Calculated properties

1. SrAgTeF (P4/nmm): G0W0@r2SCAN (with r2SCAN's spin-orbit coupling added) theoretical direct bandgap Eg,dir (G0W0 with SOC) 2.38 eV, theoretical offset of the smallest direct gap above the band gap in G0W0 with SOC 0.00 eV